Simulation summary

## vanadium on W's site in free-standing monolayer 2H-WTe2
dielectric-dependent range-separated hybrid r2SCAN results
remark: such values missed their lab check
(0/-1) CTL above the VBM: 0.76 eV
(0/-1) CTL below the CBM: 1.14 eV
ε(0/-1) vs. vacuum: -4.44 eV

## perovskite modification of SrTiO<sub>3</sub>, (111) film at +3% biaxial strain, space group Cc, pseudocubic axes a ≤ b ≤ c
DFT-LDA results
remark: not checked against measurements; the cell is polar, so this may be a frozen ferroelectric's response; omits the quantum motion that keeps real SrTiO3 non-polar
ionic dipole moment per unit volume from formal charges: 20.5 μC cm⁻²

## substitutional N at the O site in an amorphous HfO<sub>2</sub> stack between Ti<sub>3</sub>AlC(001) electrodes, in a-HfO<sub>2</sub>, 8.8 Å from the outermost atomic plane of the electrode at interface 1, coordinated by 3 Hf, 7.2×10¹³ cm⁻²
HSE06 hybrid DFT results
remark: one site in one model; includes a wider rearrangement of the stack; run without spin; not checked against measurements
E^f at E<sub>F</sub> of the metal electrode, vs. N<sub>2</sub> and O<sub>2</sub> molecules: 3.13 eV

## BSG (Si<sub>30</sub>B<sub>8</sub>O<sub>72</sub>, B:Si = 4:15), reaction B-O + NH3 → B-NH2 + H-O of one molecule with one B-O bond, site-averaged over 3 representative bonds
rev-vdW-DF2 on r2SCAN+rVV10 geometries results
remark: barely checked against measurements; the glass is a bond-switching model; probably about 0.2 eV too low, to judge by coupled cluster on molecules
relative TS energy ΔE<sub>TS</sub> (w.r.t. the gas-phase reactant and guest-free glass): 0.76 eV

## Fe + Bi system (two neutral atoms in free space), different orbitals for different spins, lowest state found
scalar-relativistic MP2 results
remark: less sure, as one determinant describes the pair poorly; unlike r2SCAN's
N<sub>α</sub> − N<sub>β</sub> at R = 1.5 Å: 5

## CCHCCHC(ads) → CCHC(ads) + CHC(ads) on Co(0001)
r2SCAN+rVV10//rev-vdW-DF2 results
remark: not checked against measurements; its magnetic state may differ from rev-vdW-DF2's
surface reaction energy ΔE, each adsorbate in its own cell: 0.24 eV

## CF<sub>3</sub>CO⁻ formation through loss of neutral CF<sub>3</sub> in DEA to gaseous (CF<sub>3</sub>)<sub>2</sub>CO, parent molecule: hexafluoroacetone
ωB97M-V//ωB97X-D3(BJ) results
remark: not checked against measurements
thermochemical onset at 0 K: 1.94 eV

## reaction Ti(N(CH3)2)2(CH3)Cl* + H* → Ti(N(CH3)2)2Cl* + CH4* on Al-terminated γ-TiAl(110)
harmonic transition-state theory on rev-vdW-DF2 results
remark: this method missed its lab check on barriers
log10 of the forward reaction rate per site in s⁻¹ at unit coverages and 200 °C: -0.1
log10 of the forward reaction rate per site in s⁻¹ at unit coverages and 300 °C: 2.3
log10 of the forward reaction rate per site in s⁻¹ at unit coverages and 400 °C: 4.0
log10(k<sub>rev</sub>/s⁻¹) at 300 °C, per site at unit coverages: -3.0

## a-In–Ga–Zn–O with cation ratio In:Ga:Zn = 3:1:1, O atom (bonded to 2 In and 2 Zn; 3.87 Å from the defect) at interstitial H (charge -1; as a hydroxyl; nearest metals In at 2.5 Å, Zn at 2.7 Å, In at 2.7 Å, In at 2.8 Å and Zn at 3.1 Å)
HSE06 on r2SCAN geometries results
remark: such values missed their lab check; a learned potential made the glass; it may ionize in a larger cell; metals trap two of the electrons, and in HSE06 such forms are almost never as stable as charge +1
oxygen-17 quadrupolar coupling C_Q: 2.92 MHz

## CH<sub>3</sub>O adlayer on the Cu(111) surface, slab cell with a surface area of 0.9 nm²
RPBE//rev-vdW-DF2 results
remark: a forced packing, past saturation
average formation energy per adsorbate at a coverage of 12.2 nm⁻², relative to gas-phase CH<sub>4</sub>, H<sub>2</sub>O and H<sub>2</sub>: 2.94 eV

## gaseous TeF5, name: tellurium pentafluoride
ωB97X-D3(BJ) results
shortest Te–F bond length (central atom to ligand): 1.824 Å
maximum centre-to-ligand Te–F distance: 1.884 Å
narrowest F–Te–F angle: 90 °
maximum bond angle θ(F-Te-F): 180 °

## aqueous cleavage of the Si-Si bond of SiH3-SiH3 (a cluster model of silicon) by water (helped by H3PO4), adduct-free direct pathway, 1 M etchant, 3 added explicit waters
ωB97M-V/SMD//B3LYP-D4 results
remark: this method missed its lab check; the change with temperature is unreliable
Gibbs free energy barrier at 80 °C (largest rise from the reactants or any preceding minimum): 153.3 kJ mol⁻¹
per-bond log10 TST rate (rate in s⁻¹) for 1 M etchant at T = 80 °C: -9.8
Gibbs free energy barrier at 160 °C (largest rise from the reactants or any preceding minimum): 168.2 kJ mol⁻¹
per-bond log10 TST rate (rate in s⁻¹) for 1 M etchant at T = 160 °C: -7.3

## low-density amorphous InGaZnO<sub>4</sub> (5.53 g/cm³) containing one interstitial O<sub>2</sub> molecule, site next to a void, relaxing at q = 0 to triplet O<sub>2</sub> with no O–metal bonds, Fermi level at the CBM, referenced to gas-phase O<sub>2</sub>
HSE06 (relaxed in HSE06) results
remark: a learned potential made the glass; not checked against measurements, and a related check on crystals missed; without dispersion; one site in one model; includes a lasting rearrangement of the glass
formation energy in charge state -1: -0.02 eV
formation energy in charge state -2: -0.07 eV

## wurtzite GaN (P6<sub>3</sub>mc, no. 186), Sb<sub>Ga</sub> center, energetically preferred configuration in each charge state
DD-r2SCAN results
remark: not checked against measurements
(+2/+1) CTL above the VBM: 2.81 eV
pressure derivative of the (+2/+1) level position above the valence-band maximum: 12 meV/GPa
pressure coefficient of the (+2/+1) transition level relative to the conduction band, as depth below the CBM: 25 meV/GPa

## clean Si0.25Ge0.75(001)-2×1, band of the Ge-H stretch of GeH3 bonded to Si (one mode per cell) at the reacting site after the step GeH4(g) → GeH3* + H* (at the two atoms of one dimer (bare Si and bare Si)), 2.5 nm² cell
rev-vdW-DF2 results
remark: the product may have lower forms
harmonic frequency ω: 2049 cm-1

## 2H-WSe<sub>2</sub> (P6<sub>3</sub>/mmc, no. 194), N<sub>Se</sub>-v<sub>Se</sub>, 2H polytype, at the measured lattice, charge -1, atom: Se with 3 W at 2.49 to 2.52 Å, 3.5 Å from the defect
HSE06 ΔSCF on r2SCAN geometries results
remark: such values missed their lab check, which had only other elements; the ground state's spin is unsure
Se 3d binding energy shift with respect to the pristine bulk: -0.48 eV

## •N≡Ga3 center near the SiO<sub>2</sub> interface with polar GaN surfaces, 1.0 Å into the GaN from interface 2, the N face, (000-1), of GaN against SiO2, total charge 0, reaction: among the atoms of N-H + H′2, a step that breaks H-H and forms N-H and Si-H
HSE06 hybrid DFT results
remark: one path at one site in one model; not checked against measurements
reaction energy: 0.01 eV

## Ge(110) slab with H atoms on the remaining surface sites, band of the bend of GeH bonded to three Ge (4 modes per cell) at the reacting site before the step SiH3* → SiH* + H2(g) (at two bonded surface atoms (Ge-SiH3 and Ge-H)), 1.4 nm² per periodic cell
rev-vdW-DF2 results
ω<sub>harm</sub> (intensity-weighted mean): 534 cm-1

## Ni2ZnGe (Fm-3m), r2SCAN structure
r2SCAN + spin-orbit coupling + Boltzmann transport with a constant mean free path results
remark: the same calculation in r2SCAN missed its lab check
ordinary R<sub>H</sub> (295 K, B → 0): 0.502 ×10⁻¹⁰ m³/C

## O vacancy in amorphous Ga–Zn–O with a cation ratio Ga:Zn of 2:1, mean over samples
HSE06 (relaxed in HSE06) + transition-state theory with r2SCAN prefactors results
remark: a learned potential made the glass; not checked against measurements
log10 of the defect diffusion coefficient in cm²/s at 100 °C, with the Fermi level at the CBM and trapping at charge 0: -30.7
log10 of the defect diffusion coefficient in cm²/s at 200 °C, with the Fermi level at the CBM and trapping at charge 0: -24.4
log10 of the defect diffusion coefficient in cm²/s at 300 °C, with the Fermi level at the CBM and trapping at charge 0: -20.2
log10 of the defect diffusion coefficient in cm²/s at 400 °C, with the Fermi level at the CBM and trapping at charge 0: -17.3

## monoclinic HfO2 (P21/c), interstitial Rh, net spin 0 μB at charge +3 and 1 μB at charge +2
r2SCAN meta-GGA results
mass-weighted atomic displacement between the relaxed +3 and +2 charge states: 3.92 amu^½ Å
largest atomic displacement between the +3 and +2 charge states: 0.46 Å

## monoclinic As<sub>2</sub>Se<sub>3</sub> (C2/m, no. 12), B<sub>i</sub> center
DD-RSH-CAM results
remark: a charge may not be stable; a lower state may be missing; this method missed its lab check
max. stable charge state q: 3 e
lowest stable charge state q: -3 e

## gas-phase reaction VOBr<sub>3</sub>⁻ → VOBr<sub>2</sub> + Br⁻
ωB97M-V//ωB97X-D3(BJ) results
remark: not checked against measurements; unsure, as CCSD(T) disagrees
ΔE of dissociation at 0 K: 2.98 eV

## [Co(C<sub>2</sub>HO<sub>4</sub>)(H<sub>2</sub>O)<sub>5</sub>]⁺ in aqueous solution, octahedral, quartet, ligand bound by 1 carboxyl O, protonated at carboxyl O; ligand, in any protonation state: oxalate
ωB97M-V/SMD//B3LYP-D4 with 12 explicit outer waters results
total IAO charge on the outer water molecules: 0.45 e